Calculated properties

DFT (r2SCAN) predicts that NiZrSe2 [P2/m] has a states at the Fermi level of 0.11 per eV per atom.

DFT (r2SCAN) predicts that BaLa5In3 [P-62m] has a states at the Fermi level of 0.65 per eV per atom.

r2SCAN+U gives NaCu2SnF8 [Cmmm] a states at the Fermi level of 0.32 per eV per atom.

DFT (r2SCAN) gives Zr2Ni3PtSi4 [P-4m2] a states at the Fermi level of 0.40 per eV per atom.